Calculated properties

- Sr₂FeWO₆ (SFWO) (P2₁): r²SCAN+U formation energy from the elements -2.6 eV/atom